[LAK on r²SCAN geometries] rutile GeO2 (P42/mnm) with H on 1.04% of the O sites (7.5×10²⁰ cm⁻³), periodic array of neutral dopants, at the undoped r2SCAN lattice, no spin-orbit coupling (remark: not checked against measurements): band-unfolding weight on the Fermi surface = 67 %, site-projected band weight on H (Fermi surface) = 0.5 %, contribution of the replaced host atom to the band at the Fermi surface before doping = 0.4 %
[HSE06 (partly with r²SCAN force constants) + T-matrix and Boltzmann transport] AlN, Ir_{Al}, orientation-averaged, defect charge -1, spin moment 3 μ_B, concentration 1·10²⁰ cm⁻³, neglecting scattering by free electrons and holes (remark: the same calculation in r2SCAN missed its lab check on dopants that give free carriers; the defect's scattering is probably a little low; leaves out scattering by the defect's spin or reorientation): phonon thermal conductivity at 200 K = 138 W/m·K, phonon thermal conductivity at 400 K = 96.3 W/m·K, phonon thermal conductivity at 600 K = 72.2 W/m·K
[optB88-vdW//rev-vdW-DF2] reaction MoH2Cp2* → MoH2(cyclo[CCHCHCHCH])(Cp)* + H* on Mo(110) precovered with 4.6 NH per nm², 1.75 nm² surface supercell (remark: the same calculation in rev-vdW-DF2 missed its lab check on clean surfaces' barriers; an adsorbate's ring lies on the surface, and has nearly left its metal; the barrier may be too high, as the path starts above the reactants' lowest state): activation energy from the adsorbed reactant = 1.32 eV
[PBEsol ΔSCF on r²SCAN+rVV10 geometries] GaAs(110) with one OH adsorbed at each top-layer Ga site and one H at each top-layer As site, W atom (in F5W; bonded to 5 F, and to O of the surface) of the adsorbed product of the step O-H* + WF6 → O-WF5* + HF, surface coverage 0.74 nm⁻² (remark: its lab check passed, but had no case like this; the surface is metastable, as it has a lower form; its calibration, in a metal, may not carry over; the product may have lower forms; less sure, as electrons probably drifted into a level that the hole pulls down; functionals disagree widely; less sure for a transition metal in a compound): W 4f7/2 binding energy (referenced to the vacuum level of the adsorbate-free surface, calibrated to one measured line) = 40.54 eV
[r²SCAN+rVV10] single Br atom on free-standing 1L h-BN with a four-atom vacancy of one N plus its three first neighbours, activated complex for permeation (remark: bonds of the sheet break open; the top is no saddle, but the path's highest minimum): total spin moment M_s = 1 Bohr magnetons, magnitude of the largest atomic moment opposing the main one, in its PAW sphere = 0.57 Bohr magnetons, μ_max (PAW sphere) = 0.57 Bohr magnetons
[RPBE//rev-vdW-DF2] conversion of adsorbed Si2H6 to adsorbed SiH3SiH2 plus adsorbed hydrogen on Ir(211) covered beforehand by 1.6 hfac per nm², 1.82 nm² cell, hfac: hexafluoroacetylacetonate (remark: not checked against measurements; it may split as it lands; a bond is so stretched that an adsorbate may be little more than its pieces): surface reaction energy ΔE, each adsorbate in its own cell = -2.31 eV
[HSE06 on r²SCAN geometries] amorphous ternary oxide containing indium and zinc in a mole ratio of 1 to 5, Zn atom (bonded to 5 O; 3.43 Å from the defect) at interstitial H (charge -1; as a hydroxyl; nearest metals Zn at 2.4 Å, Zn at 2.6 Å, Zn at 2.7 Å, Zn at 2.9 Å and Zn at 3.0 Å) (remark: such values missed their lab check; a learned potential made the glass; it may ionize in a larger cell; metals trap two of the electrons, and in HSE06 such forms are almost never as stable as charge +1): C_Q (e²qQ/h) of ⁶⁷Zn = 10.8 MHz
[HSE06-D3(BJ)//r²SCAN+rVV10] hydroxylated MgO(111), with 13.1 bridging OH per nm², reaction O-H* + Ti(NMe2)4 → O-Ti(NMe2)3* + HNMe2 (first ligand exchange), 0.91 nm² surface cell (remark: not checked against measurements): adsorption energy prior to reaction (negative values indicate binding) = -1.10 eV, overall reaction energy ΔE (isolated reactants → isolated products) = -1.46 eV, energy of the separated products relative to the separated reactants for the best site identified = -1.49 eV, E(adsorbed products before desorption) − E(separated reactants) = -1.42 eV, gaseous product desorption energy = -0.04 eV
[r2SCAN] polar orthorhombic (Pca21) Hf0.5Zr0.5O2 with Ba on 3.12% of the cation sites and compensating vacancies on 1.56% of the O sites, Zr16Hf15BaO63 SQS supercell, one configuration, matched to the polar phase's (001) plane at -3% biaxial strain, own lowest-energy orientation (remark: not checked against measurements): smallest of the three pseudocubic lattice parameters = 4.903 angstrom, b_pc (a_pc ≤ b_pc ≤ c_pc) = 5.130 angstrom, long-axis lattice parameter of the pseudocubic cell = 5.342 angstrom
[HSE06 + one-dimensional multiphonon theory] monoclinic Ga2O3, P_{O}, oxygen site having 3 gallium neighbours, mean distance 1.87 Å, excess of spin-up over spin-down worth 1 μB at charge +2 and 0 μB at charge +1, charge +2 relaxed to a metastable form (remark: one charge is never the lowest (negative U); other routes probably dominate; such values missed their lab check badly, and real capture can be far faster): direct MPE electron capture cross section at 300 K (initial charge +2) = 1.2e-22 cm², direct MPE electron capture cross section at 150 K (initial charge +2) = 5.9e-24 cm², direct MPE electron capture cross section at 450 K (initial charge +2) = 2.1e-21 cm², electron trapping coefficient at 300 K via direct multiphonon emission, trap charge state +2 prior to capture = 2.7e-15 cm³/s, E_σ for electron capture near 300 K, initial charge state q = +2 = 0.17 eV
[PBEsol (partly with r²SCAN force constants) + T-matrix and Boltzmann transport] C in Fd-3m, Re on C's site, charge +1, 2 unpaired electrons, no free-carrier scattering, 1e20 defects/cm³ (remark: the same calculation in r2SCAN missed its lab check on dopants that give free carriers; leaves out scattering by the defect's spin or reorientation; from a small supercell, whose images affect the defect strongly): mean phonon relaxation rate due to defect scattering at 4 THz = 1200 ns⁻¹, mean phonon relaxation rate due to defect scattering at 6 THz = 59 ns⁻¹, mean phonon relaxation rate due to defect scattering at 8 THz = 40 ns⁻¹, mean phonon relaxation rate due to defect scattering at 12 THz = 75 ns⁻¹, mean phonon relaxation rate due to defect scattering at 16 THz = 170 ns⁻¹, mean phonon relaxation rate due to defect scattering at 24 THz = 120 ns⁻¹
[RPBE//rev-vdW-DF2] reaction CH* → C* + H* on Si-terminated tetragonal WSi2(112) precovered with 12.1 O per nm², 1.24 nm² surface supercell (remark: the surface itself rearranges; the layer rearranges into a higher form than its reference, and a lower one may exist; may include a further rebuilding of the surface): activation energy from the adsorbed reactant = 0.86 eV, E_a,rev (from separately adsorbed products) = 0.22 eV, change in apparent activation energy relative to the clean surface, both measured from the gas phase = -0.15 eV
[LAK with a full core hole on r²SCAN geometries] amorphous ternary oxide containing gallium and zinc in a mole ratio of 1 to 1, O atom (neighbours Ga at 1.80 Å (which has 4 O), Zn at 1.95 Å (4 O), Zn at 1.98 Å (4 O); 3.4 Å from the defect) at an O vacancy (charge 0; the missing O was bonded to 2 Ga and 1 Zn; nearest metals Ga at 1.5 Å, Ga at 1.7 Å, Zn at 2.5 Å, Ga at 3.5 Å and Ga at 3.8 Å) (remark: such values missed their lab check; a learned potential made the glass): shift in the O K-edge absorption threshold with respect to the same atom without the defect = -0.35 eV, centre-of-gravity shift of the O K-edge absorption spectrum with respect to the same atom in the defect-free cell = 0.13 eV
[TASK] O vacancy near the amorphous La2O3/amorphous HfO2 interface, 3.2 Å from interface 2 in a-HfO2, coordinated by 3 Hf (remark: one site in one model; the glass itself may hold the carrier; the same calculation in HSE06 missed its lab check): (0/-1) charge transition level above the a-La2O3 VBM = 4.05 eV, (-1/-2) charge transition level above the a-La2O3 VBM = 4.08 eV
[r²SCAN on r²SCAN+rVV10 geometries] bare C54-TiSi2(001), Cl atom (in Cl3Mo; bonded to Mo, and to Ti of the surface; one of 2 alike) of reacted MoCl5 (split into Cl3Mo (on Si and Ti) and 2 × Cl (on Ti)), coverage 0.64 per nm² (remark: the thin slab distorts; the surface is metastable, as it has a lower form; may be in another magnetic state; other products may be lower): ground-state partial charge on Cl from Bader analysis = -0.60 e, Q_Bader of Cl (final state, incl. core-hole charge) = -0.04 e, change in adsorbate Bader electron population from the ground state to the core-hole state (overestimates electron transfer) = 0.66, peak-to-peak variation of the initial-state chlorine 2p3/2 shift among like atoms = 0.06 eV
[r²SCAN+rVV10] Sb cluster of 6 atoms on β-Si3N4(10-10) carrying 4.5 NH2/nm² and 4.5 NH/nm², unreacted on the surface (remark: this method missed its lab check; the flat form isn't level): energy of the heaped or upright form relative to the flat-lying form = -1.18 eV
[HISS] interstitial H in amorphous In2O3 (in cells of 150 atoms), model 3 (150 atoms/cell), Fermi level at E_C, reservoir ½H2 (remark: a learned potential made the glass; not checked against measurements): lowest defect formation energy over all sites, charge state +1 = -1.33 eV, ΔE_f(q = -1) at the lowest-energy site, with q = -1 limited to the hydride = 1.07 eV, energy of formation at the most favourable site as a hydroxyl group with two neighbouring trapped electrons (charge -1) = 1.22 eV
[PBE0-D3(BJ)/SMD//B3LYP-D4] the aqueous oxidation of the Ge-Si bond of GeH2(SiH3)-SiH3 (a cluster model of SiGe) by HO2⁻, 4 further explicit waters, etchant at 1 mol/L, an alternative to the lowest path found, multistep oxidation (remark: this method missed its lab check; ωB97M-V's barriers for Ge and SiGe are far above those from measured etch rates): Gibbs free energy of activation ΔG‡ at 25 °C for the greatest climb from the reactants or any previously reached minimum = 45.3 kJ mol⁻¹
[HSE06] La on Si's site with added H near the interface of nitrided SiO2 on the polar faces of 4H-SiC, 2.9 Å deep on the 4H-SiC side of interface 1, nitrided SiO2/Si-face 4H-SiC(0001) (remark: one site in one model; not checked against measurements): binding energy (positive if bound) relative to interstitial H 4.9 Å into the 4H-SiC, Fermi level at the VBM of 4H-SiC = 0.35 eV, ΔE_b (positive if bound) with respect to H_i 4.9 Å deep in the 4H-SiC, E_F at midgap(4H-SiC) = 1.52 eV, dissociation energy to interstitial H 4.9 Å inside the 4H-SiC, Fermi level at the bottom of the 4H-SiC conduction band = -0.48 eV
[RPBE] Ga diffusion in bulk fcc Cu (remark: the same calculation in r2SCAN missed its lab check): activation energy of diffusion, E_a, with any defect formation energy included = 1.61 eV
[r²SCAN+rVV10] Pca2_1 HfO2(001) ferroelectric capacitor with NiSi2(110) top and bottom electrodes in short circuit, 8 cation layers thick, fluorite-type NiSi2 strained to match the film, abrupt interfaces, single domain, polarization relative to cubic fluorite (remark: not checked against measurements): algebraically smaller principal strain of the electrode made commensurate with the film (compression negative) = -2.8 %, principal strain ε_max of the electrode constrained to the film lattice (negative if compressive) = -1.1 %
[HSE06 on r²SCAN geometries] amorphous ternary oxide containing gallium and zinc in a mole ratio of 2 to 1, O atom (bonded to 3 Ga; 3.72 Å from the defect) at interstitial H (charge +1; as a hydroxyl; nearest metals Ga at 2.4 Å, Zn at 2.5 Å, Ga at 2.6 Å, Ga at 3.0 Å and Ga at 3.1 Å) (remark: such values missed their lab check; a learned potential made the glass): ¹⁷O quadrupolar coupling constant C_Q = 6.34 MHz
[HSE06 on r²SCAN geometries] amorphous 2:1:3 indium-gallium-zinc oxide, Ga atom (bonded to 3 O; to 4 O without the defect; 1.34 Å from the defect) at an O vacancy with one H 3.6 Å away (charge -1; as H on metal; the missing O was bonded to 1 In, 2 Ga and 1 Zn; the metals nearest to the vacant site are Ga at 1.3 Å, In at 1.7 Å, Zn at 2.7 Å, Ga at 3.1 Å and Zn at 3.3 Å) (remark: such values missed their lab check; a learned potential made the glass; metals trap two of the electrons, and in HSE06 such forms are almost never as stable as charge +1): NQCC C_Q for Ga-71 = 17.8 MHz
[r2SCAN] amorphous 5:1:6 indium-gallium-zinc oxide, O atom (bonded to 2 In and 2 Zn; 2.70 Å from the defect) at an O vacancy with one H 2.7 Å away (charge -1; as H on metal; the missing O was bonded to 1 In, 1 Ga and 1 Zn; the metals nearest to the vacant site are Ga at 1.6 Å, Zn at 1.7 Å, In at 2.3 Å, Zn at 3.2 Å and Zn at 3.7 Å) (remark: such values missed their lab check; a learned potential made the glass; it may ionize in a larger cell; metals trap two of the electrons, and in HSE06 such forms are almost never as stable as charge +1; the sign means little, as η is near 1): ¹⁷O quadrupolar coupling constant C_Q = 3.11 MHz, asymmetry η_Q of the quadrupole coupling tensor = 0.93
[r2SCAN] additional C atom in a-Ti47N33O20, average over simulation cells, zero-point energy not included (remark: not checked against measurements; a site's energy may be too low, if the glass itself settled; a most stable site has a host atom moved to another place, and a lower one may have been missed; an unconverged hop may be higher; the chain of hops may not join up in DFT; for H in metallic glasses such barriers are mostly above the measured ones; a learned potential made the glass): energy barrier to diffusion E_diff = 4.69 eV
[LDA on r²SCAN+rVV10 geometries] isolated slab with 6 metal-atom layers built from bulk ferroelectric Pca21 Hf0.5Zr0.5O2 in the (111) orientation, polar axis c, Hf and Zr in alternate planes, 1×2 cell, with 2 × (OH⁻ added on the positive face and H⁺ added on the negative face), doped with 1 Si for Hf per 91 Å² cell, dopants in the outermost cation layer at the polarization's positive face (remark: not checked against measurements; includes a lasting rearrangement of the host): Si substitution energy referenced to α-cristobalite (taken up) and monoclinic HfO2 (given off) = 0.303 eV per Si
[rev-vdW-DF2] Al(CH3)2Cl adsorbed on Al/Ni-terminated NiAl(110) precovered with 2.4 acac per nm², 1.64 nm² cell, acac: acetylacetonate (remark: this method missed its lab check on clean surfaces): ΔE_ads (negative for stable adsorption) = -1.09 eV
[DD-PBE0 on HSE06 geometries] m-HfO2, Ca_{Hf}–C_{O}, charge 0, spin 1, on the O site with 3 Hf at a mean 2.08 Å, about C1 symmetry, nucleus: Ca with 6 O at 2.16 to 2.36 Å and 1 C at 2.42 Å, part of the defect, 2.42 Å from the atom with the most spin: ⁴³Ca nuclear quadrupole coupling constant = -2.82 MHz, net spin within the atom's Voronoi cell = 0.040 electrons
[rev-vdW-DF2] reaction Rh(CH2CHCHCH2)Cp(g) + 1/2 CH3OH(g) → Rh(s) + CpH(g) + CH2CHCHCH2(g) + 1/2 HCHO(g) (remark: this method missed its lab check, putting depositions too far uphill): reaction energy (electronic) = 0.45 eV, Gibbs free energy change at 200 °C for gaseous reactants and products each at 1 bar = -0.50 eV, Gibbs free energy change at 300 °C for gaseous reactants and products each at 1 bar = -0.68 eV, Gibbs free energy change at 400 °C for gaseous reactants and products each at 1 bar = -0.86 eV
[r²SCAN molecular dynamics] single-layer WSe2 nanosheet, one impact of a neutral 50 eV Ar atom, incidence angle 0°, b = 1.12 Å from the topmost Se and b = 1.16 Å from W 1.7 Å below the top, T_slab = 0 K, depth below the uppermost host atom, negative above (remark: one trajectory, not a mean): E_kin of the slab at 344.2 fs = 10.06 eV, E_kin of the slab at 512.2 fs = 9.46 eV
[r²SCAN+rVV10] GeS2 in non-crystalline form, reaction Ge-S + HBr → Ge-Br + H-S of one molecule with one Ge-S bond, one typical scissile bond of 2.22 Å in the bare host, first coordination shell of the Ge to be attacked: 4 S, of the leaving S: 2 Ge subtending 106° (remark: a learned potential made the glass): net Bader charge of the germanium atom under attack = 1.41 e, atoms-in-molecules (AIM) net charge of the leaving sulfur = -0.70 e
[DD-RSH-CAM] cubic ordered AlSb0.75As0.25 in P-43m, O_{Sb}, chemically ordered alloy (remark: spin-orbit coupling matters here, and is left out; this method missed its lab check): (1+/1-) transition level above the valence band = 0.60 eV, (1+/1-) transition level below the conduction band = 0.87 eV